MgAg2SnTe4 (I-4) was studied in TASK, where its computed band gap Eg equals 1.0 eV.

Rb2PdOSe (Imm2) (+1.8% shear strain between [010] and [001]) was studied in RS-DDH, where its computed band gap Eg equals 2.6 eV.

Within HSE06, MgSiO3 (Ibam) is found to have a computed band gap Eg of 6.1 eV. Measurements on MgSiO3 (enstatite, Pbca) find a band gap of 8.8 eV (300 K, normal-incidence specular reflectance).

SrGeP2O8 (C2/m) (+1% uniaxial strain along [010], other dimensions held) was studied in RS-DDH, where its computed band gap Eg equals 8.1 eV.